Simulation summary

Compound  Case  Theory  Remark  Result
HfO2(-111) (monoclinic, hydroxylated, 2.3 terminal OH nm⁻² + 2.3 bridging OH nm⁻²)  C atom (in C9H23HfN3; bonded to 2 H, N and C; one of 2 alike) of the adsorbed product of the step O-Hf(NEtMe)3* + O → O-Hf(NEtMe)2(NMeCHMe)* + OH (earlier: Hf(NEtMe)4 binds at O-H and loses NEtMe as HNEtMe), areal coverage of 0.76 per square nanometer  r²SCAN on r²SCAN+rVV10 geometries  the product may have lower forms  Bader charge of C (ground state) 0.39 e; Bader charge of C (with the core hole, counting its charge) -0.77 e; adsorbate's gain of Bader electrons with the core hole (which overstates the charge transfer) 0.15; range of the initial-state C 1s shifts over the like atoms (highest less lowest) 0.20 eV
hydroxylated monoclinic ZrO2 (-111) facet with 4.5 μ-OH groups per nm²  C atom (bonded to 2 H, C and Si) of intact adsorbed (3-aminopropyl)triethoxysilane, areal coverage of 0.75 per square nanometer  r²SCAN on r²SCAN+rVV10 geometries  a bond of the surface opens  Bader charge of C (ground state) -0.69 e; Bader charge of C (with the core hole, counting its charge) -1.39 e; adsorbate's gain of Bader electrons with the core hole (which overstates the charge transfer) 0.10
bare Si(100) p(2×2) surface with tilted dimers  C atom (in C6H18N3Ti; bonded to 3 H and N; C-N 1.48 Å) of the adsorbed product of the step Ti(NMe2)4 → Ti(NMe2)3* + NMe2*, areal coverage of 0.85 per square nanometer  r²SCAN on r²SCAN+rVV10 geometries  the product may have lower forms  Bader charge of C (ground state) 0.25 e; Bader charge of C (with the core hole, counting its charge) -0.81 e; adsorbate's gain of Bader electrons with the core hole (which overstates the charge transfer) 0.22
bare Ge(100), with buckled dimers (p(2×2))  C atom (in C9H17N2Zr; bonded to 3 H and N; one of 4 alike) of the adsorbed product of the step ZrCp(NMe2)3 → Zr(C5H5)(NMe2)2* + NMe2*, coverage 0.78 per nm²  r²SCAN on r²SCAN+rVV10 geometries  the product may have lower forms  Bader charge of C (ground state) 0.39 e; Bader charge of C (with the core hole, counting its charge) -0.79 e; adsorbate's gain of Bader electrons with the core hole (which overstates the charge transfer) 0.25; range of the initial-state C 1s shifts over the like atoms (highest less lowest) 0.25 eV
(101) surface of α-cristobalite SiO2 with OCH3 at a coverage of 4.9 nm⁻²  C atom (in C3H9Si; bonded to 3 H and Si; one of 3 alike) of reacted SiMe3(NMe2) (split into C3H9Si (on O) and C3H9N (with CH3 from the slab, with no bond to the surface)), areal coverage of 0.61 per square nanometer  r²SCAN on r²SCAN+rVV10 geometries  other products may be lower  Bader charge of C (ground state) -0.66 e; Bader charge of C (with the core hole, counting its charge) -1.40 e; adsorbate's gain of Bader electrons with the core hole (which overstates the charge transfer) 0.08; range of the initial-state C 1s shifts over the like atoms (highest less lowest) 0.26 eV
4H-SiC  Ni_i defect, polytype 4H, total charge Q = 0  r2SCAN  -  Bader charge of C (mean over 4 atoms 2.0 Å from the defect's centre) -2.68 e; Bader charge of Si (mean over 2 atoms 2.2 Å from the defect's centre) 2.71 e; Bader charge of Si (mean over 4 atoms 2.3 Å from the defect's centre) 2.72 e; Bader charge of C (mean over 5 atoms 3.6 Å from the defect's centre) -2.78 e
amorphous InGaZnO4 with 6.9 OH per nm²  C atom (in C4H13N2OSn; bonded to 3 H and N; C-N 1.46 Å; one of 2 alike) of the adsorbed product of the step O-Sn(NMe2)3* + H2O → O-Sn(NMe2)2(OH)* + HNMe2 (earlier: Sn(NMe2)4 binds at O-H and loses NMe2 as HNMe2), coverage 0.86 per nm²  r²SCAN on r²SCAN+rVV10 geometries  one small patch, and a learned potential made the glass; the surface is metastable, as it has a lower form; the product may have lower forms  Bader charge of C (ground state) 0.32 e; Bader charge of C (with the core hole, counting its charge) -0.76 e; adsorbate's gain of Bader electrons with the core hole (which overstates the charge transfer) 0.16; range of the initial-state C 1s shifts over the like atoms (highest less lowest) 0.11 eV
bare α-Al2O3 (0001) substrate  C atom (in C6H16NSi; bonded to H, N and 2 C; one of 2 alike) of the adsorbed product of the step SiH3* → SiH2* + H* (earlier: SiH3(NiPr2) dissociates at its bond to NiPr2), areal coverage of 0.73 per square nanometer  r²SCAN on r²SCAN+rVV10 geometries  the product may have lower forms  Bader charge of C (ground state) 0.34 e; Bader charge of C (with the core hole, counting its charge) -0.76 e; adsorbate's gain of Bader electrons with the core hole (which overstates the charge transfer) 0.12; range of the initial-state C 1s shifts over the like atoms (highest less lowest) 0.14 eV
bare Ru(0001)  C atom (bonded to 3 H and C; one of 6 alike) of intact adsorbed SiH2(NHtBu)2, coverage 0.63 per nm²  r²SCAN on r²SCAN+rVV10 geometries  at best metastable, as a reacted form is lower  Bader charge of C (ground state) 0.05 e; Bader charge of C (with the core hole, counting its charge) -1.08 e; adsorbate's gain of Bader electrons with the core hole (which overstates the charge transfer) 0.32; range of the initial-state C 1s shifts over the like atoms (highest less lowest) 0.67 eV
hydroxyl-terminated bixbyite In2O3(111) with 3.4 bridging OH groups per square nanometer  C atom (in C8H25HfN4; bonded to 3 H and N; one of 8 alike) of reacted Hf(NMe2)4 (turned into C8H25HfN4 (with H from the slab, on In and O)), areal coverage of 0.56 per square nanometer  r²SCAN on r²SCAN+rVV10 geometries  other products may be lower  Bader charge of C (ground state) 0.40 e; Bader charge of C (with the core hole, counting its charge) -0.74 e; adsorbate's gain of Bader electrons with the core hole (which overstates the charge transfer) 0.14; range of the initial-state C 1s shifts over the like atoms (highest less lowest) 0.51 eV
clean β-Si3N4(0001) surface  C atom (in C5MoO5; bonded to O and Mo, and to N of the surface; C-O 1.27 Å, C-Mo 2.06 Å, C-surface N 1.44 Å) of reacted Mo(CO)6 (split into C5MoO5 (on N and Si) and CO (on N and Si)), areal coverage of 0.67 per square nanometer  r²SCAN on r²SCAN+rVV10 geometries  the surface is metastable, as it has a lower form; other products may be lower; less sure, as electrons probably drifted into a level that the hole pulls down  Bader charge of C (with the core hole, counting its charge) 0.11 e; adsorbate's gain of Bader electrons with the core hole (which overstates the charge transfer) 0.81
pristine Cu(111)  C atom (in C6H5CoO; bonded to H, 2 C and Co; one of 5 alike) of the adsorbed product of the step CoCp(CO)2 → Co(C5H5)(CO)* + CO*, areal coverage of 1.14 per square nanometer  r²SCAN on r²SCAN+rVV10 geometries  not fully relaxed in its magnetic state; the product may have lower forms  Bader charge of C (ground state) -0.11 e; Bader charge of C (with the core hole, counting its charge) -1.25 e; adsorbate's gain of Bader electrons with the core hole (which overstates the charge transfer) 0.77; range of the initial-state C 1s shifts over the like atoms (highest less lowest) 0.11 eV